Crystal	Symmetry	System	Method	Remark	Result
Pt₄Rh₇Ru	P-3m1	Al on the Pt site (site 1 of 2), 6.25% Al-doped	rev-vdW-DF2	-	electronic density of states near the Fermi level (within about 0.4 eV) 1.336 states/eV per atom
NiCu8	I4/mmm	Mn substituting for Cu (next to 10 Cu and 2 Ni), 1 in 24	r²SCAN	-	electronic density of states near the Fermi level (within about 0.4 eV) 0.346 states/eV per atom; spin polarisation in the vicinity of the Fermi level -2.12 %; total spin magnetic moment of the cell 4.229 μB; maximum atom-resolved spin moment 3.868 μB
Sn₄Ga₃MgSr₂	C222	Zn on the Sn site (site 1 of 3), substitution level 1/12	GGA-PBEsol	-	electronic density of states near the Fermi level (within about 0.4 eV) 0.385 states/eV per atom
Cu2In3GaTe8	F222	-	r²SCAN	-	electronic density of states near the Fermi level (within about 0.4 eV) 0.567 states/eV per atom; mixing energy relative to CuGa₂Te₄ and CuIn₂Te₄ in the P-42m structure 4.898 meV/atom
CuYSi	P6₃/mmc	neutral Y monovacancy, 24-atom supercell	HSE	-	electronic density of states near the Fermi level (within about 0.4 eV) 0.329 states/eV per atom
CuAl2-type NiTa₂	I4/mcm	Sn on the Ta site, substitution level 1/16	BEEF-vdW	-	electronic density of states near the Fermi level (within about 0.4 eV) 0.909 states/eV per atom
AuIr₂Sc₄	R-3m	Zn on the Au site, substitution level 1/4	GGA-PBEsol	-	electronic density of states near the Fermi level (within about 0.4 eV) 0.615 states/eV per atom
TaCr₃Ag₂S₈	R-3m	neutral Ag-on-S antisite defect (next to 1 Ag, 2 Cr and 1 Ta), 28-atom supercell	AM05	-	electronic density of states near the Fermi level (within about 0.4 eV) 0.262 states/eV per atom; spin polarisation in the vicinity of the Fermi level 3.30 %; total spin magnetic moment of the cell 16.89 μB; maximum atom-resolved spin moment 2.835 μB
Pt₂Pu	Fd-3m	neutral Pu monovacancy, 24-atom supercell	r²SCAN	-	electronic density of states near the Fermi level (within about 0.4 eV) 1.316 states/eV per atom; spin polarisation in the vicinity of the Fermi level 58.27 %; total spin magnetic moment of the cell 36.45 μB; maximum atom-resolved spin moment 5.195 μB
Zr3TaC2N2	R-3m	neutral N vacancy, 32-atom cell	MGGAC	-	electronic density of states near the Fermi level (within about 0.4 eV) 0.282 states/eV per atom
ordered LaAu₂In₀.₅Ga₁.₅	P-4m2	-	r2SCAN+SOC	-	electronic density of states near the Fermi level (within about 0.4 eV) 0.484 states/eV per atom
Rh₅Sr₂Sb₄	Fmmm	-	HSE	-	electronic density of states near the Fermi level (within about 0.4 eV) 0.410 states/eV per atom
SrIrZn2	R3m	La substituting for Sr, 1 in 8	r²SCAN	doubtful	electronic density of states near the Fermi level (within about 0.4 eV) 0.441 states/eV per atom
Al₃Cu₃NbTa	P4mm	Li on the Cu site (next to 2 Al, 6 Cu, 2 Nb and 2 Ta), substitution level 1/12	r²SCAN	-	electronic density of states near the Fermi level (within about 0.4 eV) 0.527 states/eV per atom
MoNiAl10	R-3	Pd substituting for Ni, 1 in 4	r2SCAN+rVV10	-	electronic density of states near the Fermi level (within about 0.4 eV) 0.471 states/eV per atom
Mo₃TiSe₂Te₆	P3m1	S on the Te site (site 1 of 6), substitution level 1/18	HSE	-	electronic density of states near the Fermi level (within about 0.4 eV) 0.136 states/eV per atom
TiCu2Al	P63/mmc	neutral Cu vacancy, 32-atom cell	r²SCAN	-	electronic density of states near the Fermi level (within about 0.4 eV) 0.475 states/eV per atom
LaSnSe	P4/nmm	-	rev-vdW-DF2	-	electronic density of states near the Fermi level (within about 0.4 eV) 0.504 states/eV per atom
Zn₃Pt	Pmmn	Pd on the Pt site, substitution level 1/8	r²SCAN	-	electronic density of states near the Fermi level (within about 0.4 eV) 0.261 states/eV per atom
AgBa₄Ge	C2/c	-	MGGAC	-	electronic density of states near the Fermi level (within about 0.4 eV) 0.830 states/eV per atom
Cu₂UAs₂	P-3m1	P on the As site, substitution level 1/18	rVV10	-	electronic density of states near the Fermi level (within about 0.4 eV) 0.732 states/eV per atom; spin polarisation in the vicinity of the Fermi level 88.10 %; total spin magnetic moment of the cell 18.01 μB; maximum atom-resolved spin moment 1.861 μB
ordered Nb₂In₀.₅Ga₀.₅B	P-6m2	-	r2SCAN+D3(BJ)-ATM	-	electronic density of states near the Fermi level (within about 0.4 eV) 0.308 states/eV per atom
Nb₂La₂O₅S₂	I4/mmm	N on the O site (4-fold site), 10% N-doped	r2SCAN+D3(BJ)-ATM	-	electronic density of states near the Fermi level (within about 0.4 eV) 0.307 states/eV per atom
PtTa₄	I4/m	-	r2SCAN+rVV10+SOC	-	electronic density of states near the Fermi level (within about 0.4 eV) 0.703 states/eV per atom
TaNb3C2	Pmn21	neutral Nb-on-Ta antisite, 24-atom cell	LDA	-	electronic density of states near the Fermi level (within about 0.4 eV) 0.452 states/eV per atom
HgPd₅P	P4/mmm	neutral Hg monovacancy, 28-atom supercell	GGA-PBEsol	-	electronic density of states near the Fermi level (within about 0.4 eV) 0.552 states/eV per atom
IrK₂O₄	C2/m	neutral Ir monovacancy, 28-atom supercell	OFR2	-	electronic density of states near the Fermi level (within about 0.4 eV) 0.443 states/eV per atom; spin polarisation in the vicinity of the Fermi level 48.68 %; total spin magnetic moment of the cell 0.998 μB
Zn₅CuHf₆	C2/m	Au on the Zn site (site 1 of 3), substitution level 1/10	optB88-vdW	-	electronic density of states near the Fermi level (within about 0.4 eV) 0.675 states/eV per atom
PdNiPt₁₀	Cm	-	r²SCAN	-	electronic density of states near the Fermi level (within about 0.4 eV) 1.312 states/eV per atom; spin polarisation in the vicinity of the Fermi level -10.73 %; maximum atom-resolved spin moment 1.271 μB
Cr₂CO	Cmcm	-	GGA-PBEsol	doubtful: the cells may be in different spin or electronic states, so their differences needn't come from the stated change	electronic density of states near the Fermi level (within about 0.4 eV) 1.067 states/eV per atom; spin polarisation in the vicinity of the Fermi level 52.21 %; maximum atom-resolved spin moment 1.117 μB
zeta′-SnAu₅	-	-	GGA-PBEsol	-	electronic density of states near the Fermi level (within about 0.4 eV) 0.281 states/eV per atom
ZnCu₂Sc₃	P-3m1	neutral O interstitial, 36-atom supercell	HSE	-	electronic density of states near the Fermi level (within about 0.4 eV) 0.525 states/eV per atom